DFT results

According to r2SCAN+rVV10, Cs2Li3I5 (cesium lithium iodide) (C2/m) has a rms displacement along one axis at 298 K (Cs) of 0.184 Å, a rms displacement along one axis at 298 K (Li) of 0.225 Å and a rms displacement along one axis at 298 K (I) of 0.184 Å. According to r2SCAN + SOC, AgBi3S5 (silver bismuth sulfide) (C2/m) (remark: The undoped crystal's own electrons and holes change the coefficient by 10 μV/K or more up to 10¹⁹ per cm³ at 600 K and up to 10²⁰ at 900 K, and the second set's often at heavier doping and lower temperature too. Those values, of which some even have their sign reversed, hang on the gap, and on giving electrons and holes the same relaxation time. r2SCAN usually makes a gap too narrow. HSE06 gives these bands a gap of 0.64 eV) has a undoped conductivity over relaxation time (300 K) of 0.0023 ×10¹⁸ per Ω m s, a undoped conductivity over relaxation time (600 K) of 0.18 ×10¹⁸ per Ω m s and a undoped conductivity over relaxation time (900 K) of 0.97 ×10¹⁸ per Ω m s. According to DFT-r2SCAN, arsenopyrite-type rhodium diphosphide (P2_1/c) (absolute temperature 300 K) has a cubic forces at classical thermal displacements percent of harmonic of 12, a four phonon percent of heat carrying phonons scattering of 2 and a tunnelling percent of conductivity of 0.00. According to r2SCAN+rVV10, ZnGaAlTeSe3 (P1) has a mean on site force constant (Zn) of 93 N/m, a mean on site force constant (Ga) of 151 N/m, a mean on site force constant (Al) of 164 N/m, a mean on site force constant (Te) of 131 N/m and a mean on site force constant (Se) of 132 N/m.